{"compound": "NbMo", "space_group": "Cmmm, #65", "system": "(010) facet, 11.5 Å slab", "method": "PBEsol", "remark": "doubtful: it includes the strain energy of another functional's geometry", "surface energy per unit area [J/m2]": 2.76}
{"compound": "PbSnSSe", "space_group": "R3m", "system": "(11-20) surface, 6.3 Å film", "method": "MACE-MPA-0 (machine-learned potential)", "surface energy per unit area [J/m2]": 0.34}
{"compound": "Ag", "space_group": "R-3m", "system": "(0001) surface, 14.6 Å film", "expt.": "Ag (Fm-3m): mean surface energy 1.14 J/m² (crystal-vapor)", "method": "PBE", "surface energy per unit area [J/m2]": 0.75}
{"compound": "GeSiO4", "space_group": "I41md", "system": "(110) surface, 8.6 Å film", "method": "MACE-MPA-0 (machine-learned potential)", "surface energy per unit area [J/m2]": 0.93}
{"compound": "NiFe", "space_group": "C2/m, #12", "system": "(100) facet, 16.4 Å slab", "method": "EAM (force field)", "surface energy per unit area [J/m2]": 1.55}
{"compound": "Mg3P2 (magnesium phosphide)", "space_group": "P-3m1, #164", "system": "(0001) facet, 13.0 Å slab", "method": "PET-OMAD-S (machine-learned potential)", "surface energy per unit area [J/m2]": 0.73}
{"compound": "Y2AlSi2", "space_group": "Immm, #71", "system": "(100) facet, 12.2 Å slab", "method": "PET-OMAD-S (machine-learned potential)", "surface energy per unit area [J/m2]": 1.40}
{"compound": "MgZnO2", "space_group": "C2/m, #12", "system": "(100) facet, 6.4 Å slab", "method": "AM05", "remark": "doubtful: it includes the strain energy of another functional's geometry", "surface energy per unit area [J/m2]": 1.05}
{"compound": "HfTiSi2", "space_group": "Pmn2_1, #31", "system": "(100) facet, 7.4 Å slab", "method": "PBE", "surface energy per unit area [J/m2]": 1.87}
{"compound": "TiSi3C4", "space_group": "P3m1, #156", "system": "(11-20) facet, 4.7 Å slab", "method": "PET-OMAD-S (machine-learned potential)", "surface energy per unit area [J/m2]": 2.41}
{"compound": "alpha-tantalum hemicarbide", "space_group": "P-3m1, #164", "system": "(10-10) facet, 13.4 Å slab", "method": "PBEsol", "surface energy per unit area [J/m2]": 3.97}
{"compound": "M-YTaO4", "space_group": "C2/c", "system": "(010) surface, 11.1 Å film", "method": "BLYP", "remark": "doubtful: it includes the strain energy of another functional's geometry", "surface energy per unit area [J/m2]": 1.09}
{"compound": "SnPb2Se2Te", "space_group": "Immm", "system": "(100) surface, 4.3 Å film", "method": "PET-OMat-S (machine-learned potential)", "surface energy per unit area [J/m2]": 0.15}
{"compound": "Ru", "space_group": "Fm-3m", "system": "(111) surface, 10.9 Å film", "method": "MACE-MPA-0 (machine-learned potential)", "surface energy per unit area [J/m2]": 2.32}
{"compound": "Sb2SeTe2", "space_group": "Cm", "system": "(010) surface, 6.3 Å film", "method": "PET-MAD-S 1.6+D3(BJ) (machine-learned potential)", "surface energy per unit area [J/m2]": 0.53}
{"compound": "NbMoB4", "space_group": "P6/mmm, #191", "system": "(11-20) facet, 6.2 Å slab", "method": "PBEsol", "surface energy per unit area [J/m2]": 2.64}
{"compound": "C54 titanium digermanide", "space_group": "Fddd, #70", "system": "(100) facet, 5.0 Å slab", "method": "PET-OMat-S (machine-learned potential)", "surface energy per unit area [J/m2]": 1.39}
{"compound": "fct CoPt", "system": "(101) facet, 10.9 Å slab", "method": "LDA", "remark": "doubtful: it includes the strain energy of another functional's geometry", "surface energy per unit area [J/m2]": 2.28}
{"compound": "hexagonal molybdenum phosphide", "system": "(11-20) facet, 9.6 Å slab", "method": "PET-OMat-S (machine-learned potential)", "surface energy per unit area [J/m2]": 2.28}
{"compound": "B2 ScAg", "system": "(110) facet, 12.2 Å slab", "method": "PW91", "surface energy per unit area [J/m2]": 1.25}
{"compound": "SnO2 (tin dioxide)", "space_group": "P3_121, #152", "system": "(0001) facet, 12.8 Å slab", "method": "SevenNet-0 (machine-learned potential)", "surface energy per unit area [J/m2]": 0.34}
{"compound": "TlIn2P3", "space_group": "P3m1, #156", "system": "(11-20) facet, 6.3 Å slab", "method": "PBE", "remark": "doubtful: it includes the strain energy of another functional's geometry", "surface energy per unit area [J/m2]": 0.58}
{"compound": "Te2As2S", "space_group": "C2/m, #12", "system": "(010) facet, 7.7 Å slab", "method": "PET-OMat-S+D3(BJ) (machine-learned potential)", "surface energy per unit area [J/m2]": 0.48}
{"compound": "CdSb (cadmium antimonide)", "space_group": "Pbca, #61", "system": "(001) facet, 12.7 Å slab", "method": "vdW-DF-cx", "surface energy per unit area [J/m2]": 0.43}
{"compound": "Zr2Ti2NbN5", "space_group": "C2/m", "system": "(100) surface, 4.5 Å film", "method": "r2SCAN", "remark": "doubtful: it includes the strain energy of another functional's geometry", "surface energy per unit area [J/m2]": 2.69}
{"compound": "ScAlN2", "space_group": "P3m1, #156", "system": "(11-20) facet, 10.0 Å slab", "method": "revPBE", "remark": "doubtful: it includes the strain energy of another functional's geometry", "surface energy per unit area [J/m2]": 1.22}
{"compound": "Sr2CuO4", "space_group": "I4/mmm", "system": "(001) surface, 6.0 Å film", "method": "r2SCAN", "remark": "doubtful: it includes the strain energy of another functional's geometry", "surface energy per unit area [J/m2]": 0.58}
{"compound": "Ga3AlN3P", "space_group": "Cm, #8", "system": "(010) facet, 6.7 Å slab", "method": "PET-MAD-S 1.6 (machine-learned potential)", "surface energy per unit area [J/m2]": 0.93}
{"compound": "TaMoN2", "space_group": "P-3m1, #164", "system": "(10-10) facet, 10.0 Å slab", "method": "rev-vdW-DF2", "remark": "doubtful: it includes the strain energy of another functional's geometry", "surface energy per unit area [J/m2]": 2.43}
{"compound": "Zn2SSe", "space_group": "P6_3mc, #186", "system": "(10-10) facet, 13.4 Å slab", "method": "PBEsol", "surface energy per unit area [J/m2]": 0.51}
{"compound": "CuO (cupric oxide)", "space_group": "P4_2/mmc, #131", "system": "(101) facet, 7.7 Å slab", "method": "SevenNet-0 (machine-learned potential)", "surface energy per unit area [J/m2]": 0.60}
{"compound": "Zn2GeS4", "space_group": "I-42m", "system": "(101) surface, 9.3 Å film", "method": "PBE", "surface energy per unit area [J/m2]": 0.37}